Calculated properties

At the r2SCAN on HSE06 geometries level, interstitial C in GaAs (gallium monoarsenide) (net charge 0, S = 1 spin state, roughly Cs-symmetric) shows a net spin on all the As atoms of 0.95 electrons, a net spin on all the C atoms of 0.79 electrons and a net spin on all the Ga atoms of 0.25 electrons.
At the r2SCAN on HSE06 geometries level, an As-for-N substitution neighboring a Ga vacancy in GaN (gallium mononitride) (spin-1/2 center with charge -2, near-Cs symmetry) shows a net spin on all the As atoms of 0.32 electrons, a net spin on all the Ga atoms of 0.15 electrons and a net spin on all the N atoms of 0.53 electrons.
According to PBEsol on HSE06 geometries, an As-for-Si substitution neighboring a C vacancy in 4H-carborundum (4H polytype, Si(h) and C(k) sites, q = 0, S = 1/2, symmetry ~Cs) has a net spin on all the As atoms of 0.04 electrons, a net spin on all the C atoms of 0.32 electrons and a net spin on all the Si atoms of 0.65 electrons.
At the PBEsol on HSE06 geometries level, an As-for-Si substitution neighboring a Mg-for-Si substitution in low quartz (silicon(IV) oxide) (defect charge 0, electron spin 1/2, point symmetry ~C1) (remark: HSE06, which gave the structure, may spread the hole too far) shows a net spin on all the As atoms of 0.00 electrons, a net spin on all the Mg atoms of -0.01 electrons, a net spin on all the O atoms of 1.00 electrons and a net spin on all the Si atoms of 0.01 electrons.